Computed values

Q: What does SCAN give for CdInGaSiO6 (R3) (remark: doubtful: it includes the strain energy of another functional's geometry)?
A: The formation energy is -2.1 eV/atom.

Q: What does HSE06 hybrid DFT give for LaNbAl4 (F-43m, cubic)?
A: The formation energy is -0.3 eV/atom.

Task: estimate the optB86b-vdW result for Ta3Au2 (I4/mmm).
Answer: formation energy -0.2 eV/atom

Q: What does r2SCAN meta-GGA give for Sn2PbSSeTe (I4mm, tetragonal)?
A: The formation energy is -0.4 eV/atom.

Q: What does BEEF-vdW give for Na2GeClBr3 (Immm)?
A: The formation energy is -1.2 eV/atom.

Task: estimate the DFT-LDA result for MgWSe4 (C2/c) (remark: doubtful: it includes the strain energy of another functional's geometry).
Answer: formation energy -0.4 eV/atom

Task: estimate the r2SCAN meta-GGA result for ScRuNiIn (F-43m, cubic).
Answer: formation energy -0.4 eV/atom

Task: estimate the r2SCAN+SOC result for LaScIn4 (P6/mmm, hexagonal).
Answer: formation energy -0.5 eV/atom

Q: What does mBEEF give for HfAu3S4 (P-43m, cubic)?
A: The formation energy is -0.5 eV/atom.

Q: What does DFT-LDA give for ZrPd2 (Fddd, orthorhombic)?
A: The formation energy is -0.8 eV/atom.

Q: What does PET-OMat-S (machine-learned potential) give for In3Al2Sb5 (I-4m2, tetragonal)?
A: The formation energy is -0.1 eV/atom.

Q: What does GGA-PBEsol give for ZrTa2Al4 (I4/mmm, tetragonal)?
A: The formation energy is -0.4 eV/atom.

Q: What does r2SCAN+D3(BJ)+SOC give for Ta5Ru (C2/m)?
A: The formation energy is -0.2 eV/atom.

Q: What does GGA-PBEsol give for Ba2LaBiO6 (Fm-3m, cubic)?
A: The formation energy is -2.4 eV/atom.

Q: What does PET-OMat-S (machine-learned potential) give for ScBiSe (I4/mmm, tetragonal)?
A: The formation energy is -0.8 eV/atom.

Task: estimate the PET-OMat-S (machine-learned potential) result for MnAlGe (Pnma, orthorhombic).
Answer: formation energy -0.2 eV/atom

Q: What does HSE06 hybrid DFT give for CaNi3In2 (P6/mmm, hexagonal) (remark: doubtful: it includes the strain energy of another functional's geometry)?
A: The formation energy is -0.2 eV/atom.

Task: estimate the r2SCAN meta-GGA result for Nb2O5 (C2/m).
Answer: formation energy -2.8 eV/atom
In the lab, Nb2O5 (phase not stated) shows a formation enthalpy of -1905 kJ/mol (298 K).

Task: estimate the GAM result for Zr4PbGe (Imma).
Answer: formation energy -0.2 eV/atom

Task: estimate the GGA-PBEsol result for Ti4AuZnC2 (P-6m2, hexagonal).
Answer: formation energy -0.7 eV/atom

Task: estimate the r2SCAN meta-GGA result for Rb2H2S (I4/mmm, tetragonal).
Answer: formation energy -0.7 eV/atom

Q: What does r2SCAN meta-GGA give for Sc2S3 (R-3c, rhombohedral)?
A: The formation energy is -2.2 eV/atom.
Measurements on Sc2S3 (Fddd) find a formation enthalpy of -1171.5 kJ/mol (298 K).

Q: What does r2SCAN meta-GGA give for WCo2B4 (Immm, orthorhombic)?
A: The formation energy is -0.3 eV/atom.

Task: estimate the DFT-LDA result for WRu2Ga (Fm-3m, cubic).
Answer: formation energy -0.1 eV/atom

Q: What does HSE06 hybrid DFT give for Pt3Rh (P63/mmc, hexagonal) (remark: doubtful: it includes the strain energy of another functional's geometry)?
A: The formation energy is 0.1 eV/atom.

Task: estimate the BLYP result for W2IrPt (Cmmm).
Answer: formation energy -0.2 eV/atom

Task: estimate the r2SCAN meta-GGA result for Rb2NaTeH (P4/mmm, tetragonal).
Answer: formation energy -0.8 eV/atom

Task: estimate the N12 result for Ga3BN2P2 (Pm, monoclinic).
Answer: formation energy -0.3 eV/atom

Task: estimate the DFT-LDA result for TiW2Al2 (P4/mbm, tetragonal).
Answer: formation energy 0.0 eV/atom

Q: What does r2SCAN meta-GGA give for YCuSnSe3 (Ama2, orthorhombic)?
A: The formation energy is -1.1 eV/atom.

Q: What does GGA-PBEsol give for Ti2Pt2GeSi (R3m)?
A: The formation energy is -0.9 eV/atom.

Task: estimate the GGA-PBEsol result for RbAgSeTe2 (C2/c).
Answer: formation energy -0.4 eV/atom